Relaxed structures from a DFT study of the Ga vacancy at the perfect basal screw dislocation in GaN (P63mc)

They can include metastable forms and reference structures, such as a clean host or a free molecule. Learned potentials proposed many of the starting structures, and made any amorphous part.

The defect in the perfect supercell (Ga287N288, charge +1), relaxed in r2SCAN:
575
Lattice="16.5425 -15.5511 0 16.5425 15.5511 0 0 0 12.7345" pbc="T T T"
Ga 9.195 -7.783 0
N 9.203 -5.831 0.001
N 25.732 -5.835 0.001
Ga 7.367 -5.197 0.005
N 7.376 -3.245 0.007
N 12.877 -3.238 0
N 23.895 -3.245 -0.001
N 29.418 -3.228 0.003
Ga 9.214 -2.604 0.003
Ga 25.731 -2.602 0.001
Ga 3.759 -2.495 0.027
N 9.214 -0.652 0.001
N 14.712 -0.644 0
N 20.22 -0.647 -0.001
N 25.729 -0.648 0
N 31.235 -0.628 0.005
Ga 7.384 -0.024 0.004
Ga 12.876 -0.004 0
Ga 18.383 -0.003 -0.001
Ga 23.89 -0.008 -0.001
Ga 29.387 -0.001 0.008
N 23.889 1.946 -0.001
N 12.87 1.95 0
N 18.38 1.951 0.001
Ga 14.708 2.593 0.001
Ga 20.217 2.59 0
N 14.707 4.548 0.002
N 20.218 4.546 0.002
Ga 12.87 5.184 0.001
Ga 18.381 5.188 0.003
Ga 23.892 5.179 0
N 12.872 7.14 0.002
N 18.385 7.145 0.007
N 23.898 7.133 0.002
Ga 9.189 7.763 -0.001
Ga 14.71 7.787 0.003
Ga 20.222 7.778 0.007
N 14.715 9.747 0.001
N 20.23 9.736 0.01
Ga 12.87 10.368 0.005
Ga 18.412 10.406 0.022
N 18.46 12.397 0.041
Ga 14.709 12.969 0.019
N 17.465 -11.092 1.55
Ga 4.597 -0.107 1.501
N 15.596 -13.614 1.565
Ga 17.413 -13.04 1.604
N 11.943 -11.012 1.586
Ga 15.621 -10.39 1.577
Ga 21.125 -10.409 1.576
N 21.131 -8.456 1.576
N 10.112 -8.421 1.591
N 15.632 -8.44 1.583
Ga 11.95 -7.781 1.589
Ga 17.464 -7.791 1.581
Ga 22.971 -7.798 1.585
N 6.444 -5.827 1.597
N 11.956 -5.83 1.59
N 17.467 -5.841 1.585
N 22.973 -5.845 1.589
Ga 10.12 -5.192 1.594
Ga 15.63 -5.192 1.587
Ga 21.138 -5.199 1.588
Ga 26.652 -5.194 1.593
N 4.626 -3.228 1.607
N 10.124 -3.24 1.597
N 15.631 -3.24 1.59
N 21.139 -3.246 1.589
N 26.653 -3.24 1.592
Ga 6.472 -2.613 1.604
Ga 11.961 -2.599 1.593
Ga 17.468 -2.598 1.589
Ga 22.976 -2.603 1.591
Ga 28.489 -2.6 1.598
N 6.462 -0.663 1.591
N 11.959 -0.645 1.593
N 17.466 -0.645 1.591
N 22.974 -0.649 1.591
N 28.481 -0.646 1.596
Ga 10.124 -0.009 1.596
Ga 15.629 -0.002 1.591
Ga 21.137 -0.006 1.591
Ga 26.641 -0.009 1.594
Ga 32.159 -0.023 1.605
N 4.564 1.866 1.555
N 10.111 1.944 1.591
N 21.134 1.948 1.592
N 26.641 1.945 1.591
N 15.625 1.952 1.592
Ga 6.426 2.551 1.578
Ga 11.952 2.588 1.592
Ga 17.463 2.592 1.593
Ga 22.971 2.586 1.592
Ga 28.472 2.588 1.591
N 6.417 4.505 1.581
N 11.948 4.542 1.591
N 17.463 4.548 1.594
N 22.974 4.541 1.592
Ga 10.109 5.175 1.59
Ga 15.626 5.189 1.594
Ga 21.137 5.181 1.594
Ga 26.646 5.178 1.59
N 10.11 7.127 1.59
N 15.629 7.147 1.594
N 21.14 7.137 1.597
Ga 11.949 7.771 1.594
Ga 17.467 7.787 1.595
Ga 22.98 7.769 1.595
N 11.951 9.725 1.594
N 17.475 9.748 1.595
Ga 15.631 10.375 1.6
Ga 21.151 10.363 1.599
N 15.635 12.322 1.597
Ga 17.474 13.003 1.616
N 0.849 -0.655 1.673
N 18.381 -13.628 3.149
N 3.685 -0.66 3.143
Ga 14.688 -12.97 3.179
N 20.219 -11.051 3.167
N 14.705 -11.02 3.17
Ga 12.863 -10.374 3.176
Ga 18.383 -10.409 3.157
N 18.38 -8.455 3.165
N 12.871 -8.423 3.178
N 23.891 -8.436 3.176
Ga 9.194 -7.784 3.184
Ga 14.709 -7.787 3.175
Ga 20.217 -7.802 3.171
N 9.2 -5.831 3.185
N 14.713 -5.836 3.177
N 20.22 -5.848 3.177
N 25.733 -5.835 3.184
Ga 7.364 -5.197 3.192
Ga 12.875 -5.191 3.182
Ga 18.386 -5.196 3.177
Ga 23.894 -5.198 3.181
N 7.372 -3.244 3.198
N 12.877 -3.238 3.185
N 18.385 -3.243 3.18
N 23.895 -3.245 3.182
N 29.412 -3.236 3.188
Ga 3.684 -2.612 3.195
Ga 9.208 -2.601 3.189
Ga 14.714 -2.597 3.182
Ga 20.222 -2.601 3.181
Ga 25.732 -2.603 3.185
N 9.198 -0.647 3.185
N 14.712 -0.644 3.184
N 20.22 -0.647 3.183
N 25.729 -0.649 3.186
N 31.222 -0.644 3.201
Ga 1.836 -0.035 3.155
Ga 7.36 -0.016 3.188
Ga 12.875 -0.004 3.185
Ga 18.383 -0.004 3.183
Ga 23.89 -0.009 3.184
Ga 29.394 -0.009 3.192
N 7.343 1.936 3.174
N 23.889 1.945 3.184
N 29.399 1.947 3.177
N 12.869 1.95 3.184
N 18.38 1.951 3.185
Ga 3.676 2.547 3.165
Ga 9.189 2.581 3.179
Ga 14.708 2.592 3.184
Ga 20.217 2.589 3.184
Ga 25.724 2.584 3.183
N 9.185 4.533 3.179
N 14.707 4.547 3.185
N 20.218 4.545 3.186
N 25.73 4.538 3.182
Ga 7.346 5.162 3.174
Ga 12.868 5.181 3.184
Ga 18.38 5.187 3.186
Ga 23.892 5.177 3.185
N 12.869 7.135 3.186
N 18.382 7.144 3.189
N 23.897 7.131 3.187
Ga 9.188 7.762 3.181
Ga 14.707 7.776 3.188
Ga 20.222 7.775 3.189
N 14.711 9.73 3.19
N 20.227 9.732 3.19
Ga 12.869 10.362 3.188
Ga 18.386 10.369 3.197
N 18.391 12.316 3.203
Ga 14.708 12.956 3.19
N 15.622 -13.61 4.759
Ga 17.457 -12.977 4.753
N 11.946 -11.013 4.768
N 17.462 -11.027 4.753
Ga 15.623 -10.377 4.761
Ga 21.138 -10.39 4.762
N 10.113 -8.421 4.775
N 15.627 -8.427 4.766
N 21.136 -8.438 4.764
Ga 11.951 -7.782 4.771
Ga 17.465 -7.792 4.76
Ga 22.975 -7.792 4.769
N 6.439 -5.828 4.781
N 11.956 -5.83 4.773
N 17.468 -5.84 4.766
N 22.977 -5.84 4.773
Ga 10.119 -5.192 4.777
Ga 15.631 -5.192 4.769
Ga 21.14 -5.199 4.769
Ga 26.653 -5.194 4.776
N 4.604 -3.235 4.79
N 10.122 -3.238 4.78
N 15.631 -3.24 4.773
N 21.139 -3.245 4.772
N 26.653 -3.24 4.777
Ga 6.444 -2.606 4.782
Ga 11.959 -2.597 4.776
Ga 17.468 -2.598 4.772
Ga 22.977 -2.603 4.775
Ga 28.49 -2.6 4.78
N 6.436 -0.652 4.777
N 0.93 -0.642 4.799
N 11.954 -0.644 4.776
N 17.466 -0.645 4.775
N 22.975 -0.65 4.776
N 28.482 -0.646 4.785
Ga 4.601 -0.021 4.759
Ga 10.117 -0.007 4.777
Ga 15.629 -0.002 4.775
Ga 21.137 -0.007 4.776
Ga 26.644 -0.009 4.779
Ga 32.169 -0.016 4.774
N 4.592 1.93 4.76
N 10.108 1.946 4.772
N 21.134 1.948 4.776
N 26.645 1.945 4.773
N 15.625 1.952 4.777
Ga 6.433 2.576 4.77
Ga 11.949 2.588 4.775
Ga 17.463 2.592 4.777
Ga 22.97 2.586 4.775
Ga 28.479 2.586 4.77
N 6.431 4.526 4.77
N 11.947 4.541 4.776
N 17.463 4.548 4.779
N 22.973 4.54 4.776
Ga 10.108 5.175 4.773
Ga 15.624 5.185 4.779
Ga 21.136 5.181 4.778
Ga 26.649 5.177 4.772
N 10.109 7.128 4.774
N 15.625 7.14 4.781
N 21.138 7.136 4.782
Ga 11.948 7.77 4.778
Ga 17.463 7.777 4.784
Ga 22.978 7.769 4.779
N 11.951 9.724 4.78
N 17.467 9.732 4.79
Ga 15.627 10.367 4.784
Ga 21.145 10.36 4.785
N 15.63 12.321 4.786
Ga 17.468 12.956 4.79
N 18.381 -13.608 6.342
Ga 14.694 -12.963 6.346
Ga 18.383 -10.375 6.344
N 14.703 -11.013 6.351
N 20.218 -11.025 6.356
Ga 12.862 -10.371 6.358
N 12.87 -8.42 6.362
N 18.383 -8.428 6.354
N 23.894 -8.428 6.363
Ga 9.193 -7.782 6.366
Ga 14.707 -7.779 6.356
Ga 20.221 -7.789 6.357
N 9.197 -5.829 6.368
N 14.712 -5.829 6.361
N 20.223 -5.838 6.362
N 25.736 -5.832 6.37
Ga 7.36 -5.193 6.372
Ga 12.874 -5.188 6.364
Ga 18.385 -5.195 6.36
Ga 23.896 -5.196 6.366
N 7.361 -3.238 6.374
N 12.877 -3.236 6.367
N 18.385 -3.242 6.364
N 23.897 -3.243 6.367
N 29.415 -3.233 6.373
Ga 3.683 -2.599 6.379
Ga 9.201 -2.6 6.37
Ga 14.714 -2.597 6.365
Ga 20.222 -2.602 6.365
Ga 25.735 -2.603 6.37
N 3.684 -0.642 6.379
N 9.194 -0.646 6.369
N 14.711 -0.643 6.367
N 20.22 -0.648 6.367
N 25.731 -0.649 6.371
N 31.255 -0.638 6.381
Ga 1.846 -0.008 6.375
Ga 7.357 -0.012 6.367
Ga 12.874 -0.003 6.367
Ga 18.383 -0.003 6.367
Ga 23.892 -0.009 6.369
Ga 29.409 -0.007 6.368
N 7.351 1.94 6.363
N 23.888 1.945 6.366
N 29.404 1.947 6.359
N 12.867 1.951 6.367
N 18.38 1.951 6.369
Ga 3.679 2.576 6.354
Ga 9.193 2.583 6.365
Ga 14.707 2.592 6.369
Ga 20.217 2.59 6.369
Ga 25.723 2.585 6.363
N 9.189 4.536 6.366
N 14.706 4.547 6.372
N 20.217 4.546 6.371
N 25.73 4.538 6.363
Ga 7.353 5.172 6.361
Ga 12.867 5.182 6.369
Ga 18.38 5.187 6.373
Ga 23.892 5.178 6.367
N 12.868 7.136 6.371
N 18.381 7.144 6.378
N 23.896 7.132 6.37
Ga 9.191 7.766 6.367
Ga 14.707 7.777 6.374
Ga 20.22 7.775 6.374
N 14.711 9.733 6.38
N 20.223 9.732 6.378
Ga 12.869 10.364 6.372
Ga 18.385 10.37 6.381
N 18.385 12.328 6.395
Ga 14.709 12.957 6.376
N 15.616 -13.591 7.944
Ga 17.447 -12.946 7.907
N 11.943 -11.011 7.949
N 17.457 -11.005 7.937
Ga 15.617 -10.362 7.939
Ga 21.14 -10.381 7.947
N 15.625 -8.416 7.949
Ga 17.464 -7.784 7.947
Ga 28.471 2.588 7.944
N 10.112 -8.42 7.957
N 21.137 -8.432 7.952
Ga 11.948 -7.778 7.952
Ga 22.976 -7.789 7.956
N 6.437 -5.825 7.964
N 11.955 -5.827 7.955
N 17.468 -5.834 7.953
N 22.977 -5.838 7.958
Ga 10.118 -5.19 7.958
Ga 15.63 -5.19 7.954
Ga 21.14 -5.197 7.955
Ga 26.655 -5.192 7.962
N 4.6 -3.227 7.976
N 10.121 -3.237 7.959
N 15.631 -3.238 7.957
N 21.139 -3.244 7.957
N 26.659 -3.238 7.963
Ga 6.446 -2.605 7.965
Ga 11.959 -2.597 7.958
Ga 17.468 -2.598 7.956
Ga 22.976 -2.603 7.959
Ga 28.497 -2.598 7.966
N 6.439 -0.651 7.966
N 0.928 -0.627 8.013
N 11.954 -0.643 7.958
N 17.466 -0.645 7.958
N 22.974 -0.649 7.96
N 28.498 -0.644 7.965
Ga 4.614 -0.011 7.976
Ga 10.118 -0.006 7.958
Ga 15.629 -0.002 7.958
Ga 21.137 -0.006 7.959
Ga 26.651 -0.009 7.96
Ga 32.166 0.011 7.966
N 4.594 1.938 7.955
N 10.109 1.947 7.958
N 21.134 1.948 7.96
N 26.642 1.944 7.954
N 15.625 1.953 7.96
Ga 6.438 2.58 7.954
Ga 11.95 2.589 7.96
Ga 17.462 2.594 7.961
Ga 22.971 2.587 7.958
N 6.431 4.529 7.954
N 11.948 4.543 7.962
N 17.462 4.55 7.965
N 22.973 4.542 7.959
Ga 10.109 5.177 7.959
Ga 15.625 5.19 7.964
Ga 21.136 5.184 7.963
Ga 26.646 5.179 7.954
N 10.111 7.13 7.96
N 15.627 7.149 7.968
N 21.137 7.142 7.968
Ga 11.95 7.774 7.963
Ga 17.466 7.788 7.971
Ga 22.978 7.771 7.962
N 11.955 9.729 7.968
N 17.471 9.751 7.984
Ga 15.628 10.376 7.97
Ga 21.144 10.365 7.968
N 15.632 12.334 7.975
Ga 17.467 12.964 7.986
N 18.376 -13.573 9.5
Ga 14.655 -12.937 9.506
N 14.694 -10.995 9.528
N 20.217 -11.029 9.543
Ga 12.852 -10.362 9.54
Ga 18.381 -10.38 9.53
N 12.866 -8.415 9.545
N 18.38 -8.434 9.542
N 23.892 -8.433 9.55
Ga 9.194 -7.782 9.55
Ga 14.705 -7.778 9.541
Ga 20.22 -7.793 9.546
N 14.711 -5.829 9.546
N 20.221 -5.842 9.548
Ga 12.874 -5.188 9.547
Ga 18.385 -5.194 9.546
N 12.876 -3.236 9.549
N 18.385 -3.242 9.549
Ga 14.714 -2.596 9.548
Ga 20.221 -2.6 9.549
N 14.712 -0.643 9.55
Ga 12.876 -0.003 9.55
Ga 1.895 0.062 9.528
N 7.348 1.939 9.549
N 23.889 1.946 9.55
N 29.384 1.949 9.537
Ga 3.685 2.578 9.542
Ga 25.724 2.586 9.547
N 25.73 4.539 9.547
Ga 7.348 5.166 9.549
N 9.199 -5.829 9.551
N 25.733 -5.833 9.553
Ga 7.363 -5.194 9.553
Ga 23.895 -5.196 9.55
N 7.369 -3.241 9.551
N 23.896 -3.243 9.551
N 29.43 -3.223 9.563
Ga 3.693 -2.596 9.569
Ga 9.207 -2.6 9.551
Ga 25.733 -2.601 9.552
N 3.685 -0.639 9.614
N 9.2 -0.646 9.551
N 20.22 -0.647 9.55
N 25.731 -0.647 9.551
N 31.277 -0.622 9.577
Ga 7.365 -0.011 9.551
Ga 18.383 -0.003 9.55
Ga 23.892 -0.008 9.55
Ga 29.405 -0.002 9.555
N 12.87 1.951 9.551
N 18.38 1.951 9.552
Ga 9.193 2.583 9.551
Ga 14.708 2.594 9.552
Ga 20.217 2.591 9.552
N 9.187 4.535 9.551
N 14.707 4.549 9.555
N 20.217 4.547 9.554
Ga 12.87 5.186 9.553
Ga 18.381 5.191 9.556
Ga 23.892 5.179 9.551
N 12.874 7.142 9.555
N 23.897 7.134 9.553
N 18.382 7.151 9.563
Ga 9.189 7.765 9.552
Ga 14.711 7.789 9.562
Ga 20.219 7.786 9.559
N 14.721 9.752 9.573
N 20.219 9.751 9.566
Ga 12.874 10.371 9.56
Ga 18.383 10.398 9.578
N 18.38 12.383 9.607
Ga 14.725 12.972 9.569
Ga 17.368 -12.962 11.031
N 15.546 -13.553 11.11
N 11.943 -11.009 11.134
N 17.449 -11.037 11.122
Ga 15.605 -10.37 11.126
Ga 21.129 -10.401 11.137
N 10.112 -8.42 11.141
N 15.625 -8.425 11.133
N 21.132 -8.45 11.142
Ga 11.948 -7.777 11.138
Ga 17.462 -7.787 11.132
Ga 22.973 -7.795 11.141
N 6.44 -5.822 11.147
N 11.956 -5.827 11.14
N 17.467 -5.838 11.138
N 22.974 -5.843 11.141
Ga 10.119 -5.191 11.142
Ga 15.629 -5.191 11.139
Ga 21.139 -5.197 11.139
Ga 26.652 -5.192 11.145
N 10.123 -3.238 11.142
N 15.63 -3.239 11.141
N 21.139 -3.244 11.141
N 26.656 -3.238 11.144
Ga 6.471 -2.611 11.147
Ga 11.961 -2.598 11.142
Ga 17.467 -2.598 11.14
Ga 22.976 -2.602 11.142
Ga 28.491 -2.594 11.148
N 6.465 -0.66 11.148
N 11.959 -0.645 11.142
N 17.466 -0.644 11.142
N 22.974 -0.648 11.142
N 28.488 -0.64 11.144
Ga 10.125 -0.008 11.141
Ga 15.629 -0.002 11.142
Ga 21.137 -0.006 11.142
Ga 26.644 -0.006 11.142
N 4.576 1.879 11.145
N 10.112 1.945 11.141
N 21.135 1.949 11.143
N 26.642 1.947 11.139
N 15.625 1.953 11.143
Ga 6.433 2.557 11.143
Ga 11.952 2.589 11.143
Ga 17.463 2.593 11.144
Ga 22.971 2.587 11.142
Ga 28.472 2.59 11.134
N 6.419 4.51 11.14
N 11.949 4.544 11.144
N 17.463 4.549 11.146
N 22.974 4.542 11.143
Ga 10.11 5.176 11.142
Ga 15.627 5.191 11.146
Ga 21.136 5.185 11.145
Ga 26.645 5.179 11.139
N 10.111 7.129 11.143
N 15.633 7.149 11.149
N 21.139 7.142 11.147
Ga 11.949 7.775 11.146
Ga 22.979 7.772 11.145
N 11.951 9.729 11.147
N 4.619 -3.215 11.161
Ga 32.103 0.078 11.179
Ga 17.469 7.794 11.156
N 17.48 9.762 11.171
Ga 15.648 10.403 11.159
Ga 21.149 10.372 11.16
N 15.685 12.391 11.169
Ga 17.526 13.033 11.236
Ga 4.611 -0.089 11.252
N 1.005 -0.347 11.363
N 1.757 0.244 12.389
N 18.25 -13.927 12.517
Ga 14.663 -12.94 12.729
N 20.18 -11.099 12.719
N 14.693 -11.001 12.722
Ga 12.851 -10.365 12.728
Ga 18.367 -10.393 12.711
N 12.867 -8.417 12.73
N 18.378 -8.449 12.722
N 23.892 -8.439 12.73
Ga 14.707 -7.786 12.729
Ga 20.216 -7.794 12.727
N 14.712 -5.835 12.731
N 20.219 -5.844 12.73
Ga 12.875 -5.191 12.733
Ga 18.384 -5.194 12.729
Ga 23.893 -5.198 12.733
N 18.384 -3.242 12.732
Ga 14.714 -2.597 12.733
Ga 20.221 -2.6 12.732
N 7.355 1.928 12.729
N 29.387 1.951 12.73
Ga 3.676 2.504 12.714
Ga 9.196 2.58 12.733
Ga 25.724 2.586 12.733
N 9.186 4.532 12.732
N 25.73 4.539 12.732
Ga 7.348 5.159 12.73
